Computed values

r2SCAN run on NaLaZr2O6 (space group Fm-3m) finished: formation energy from the elements = -3.4 eV per atom
PBE run on zinc-blende AlP (space group F-43m), +3% uniaxial strain along [001] finished: volume = 21 A^3/atom
PET-MAD-S 1.6 (machine-learned potential) run on MgZn2S2Se (space group No. 44) finished: Voigt–Reuss–Hill shear modulus = 27.43 GPa, VRH Young's modulus = 72.03 GPa, Voigt-Reuss-Hill Poisson ratio ν_VRH = 0.313, isotropic aggregate V_P = 5.135 km/s, speed of sound (shear waves, polycrystal) = 2.680 km/s, Debye temperature from elastic constants = 320.5 K
r2SCAN run on VMoN2 (space group No. 187) finished: volume = 9 A^3/atom
r2SCAN+rVV10 run on MgSn3O4 (space group No. 99) finished: volume = 17 A^3/atom
HSE06 run on PbO (plumbous oxide), sheet, +6% in-plane uniaxial strain perpendicular to the shortest lattice vector finished: ionization potential (IP) = 5.2 eV
PBE run on Mg5Co9P7 (space group No. 174) finished: electronic DOS in a window of about ±0.4 eV centered on the Fermi energy = 0.639 states/eV per atom
PBEsol run on ScAlGa2O6 (space group No. 146) finished: computed minimum direct energy gap = 3.793 eV
r2SCAN run on PtPdNiSi6 (space group Imm2) finished: formation energy from the elements = -0.3 eV per atom
PBE run on Sn4PbSTe4 (space group No. 160) finished: volume = 32 A^3/atom
PET-OMat-S (machine-learned potential) run on RuNiCo (space group No. 44) finished: volume = 12 A^3/atom
WC run on 8H-ZnS (space group P63mc) finished: computed minimum direct energy gap = 2.065 eV [experiment: band gap = 3.83 eV (8H)]
r2SCAN run on melilite-type K2CoV2O7 finished: maximum site-projected spin moment = 2.640 μB
PBEsol run on NaLiAsPN4 (space group No. 82), +1.5% axial strain in the [001] direction finished: elastic strain energy = 0.522 meV per atom, uniaxial normal stress (compression negative) = 1.134 GPa
PBE run on Pb3Se2Te (space group No. 15), biaxial ε_∥ = -0.8%, (100) plane finished: volume = 32 A^3/atom
revPBE run on RbAu3Se2 (space group No. 164), +3.6% (0001) biaxial strain, out-of-plane dimension fixed finished: direction-averaged hole mass m_h (harmonic mean) = 0.753 m₀, elastic strain energy = 5.934 meV per atom, half-trace of the in-plane stress tensor (compression negative) = 0.705 GPa